Computed values

With HSE06-D3(BJ)//r2SCAN+rVV10 with a ωB97M-V cluster correction, we obtain for the etch step H2O2(g) → H2O (near the surface, with no covalent bond to it) + O (on its neighbour Si and the site's own Si), with the surface's Si-Si (the named bond) parted (the first reaction of H2O2 near the Si-Si back bond of (*Si)2Si(OH)2; once the site has reacted with 1 H2O) on Si(111) with one H on each top Si atom (1.15 nm² cell) (remark: r2SCAN+rVV10 missed its lab check on barriers; another bond may react more easily) an intrinsic activation energy (relative to the adsorbed reactant) of 1.06 eV, an ETS relative to the separated reactants of 0.58 eV and an activation energy of the reverse reaction of 6.25 eV. Calculations on the etch step (*O)2SiF2 + HCl(g) → (*O)SiClF2 + *OH (HCl breaking the Si-O back bond; once the site has reacted with 1 HF) on low-cristobalite SiO₂(101) surface with 4.9 F per 100 Å² (1.63 nm² cell) with HSE06-D3(BJ)//r2SCAN+rVV10 (remark: r2SCAN+rVV10 missed its lab check on barriers) yield an energy barrier from the adsorbed reactants to the transition state of 1.47 eV, an ETS (relative to separated reactants) of 1.27 eV, a reverse barrier height of 0.89 eV and a ΔE‡_overall (maximum of Ej − Ei with state j after state i) of 1.47 eV.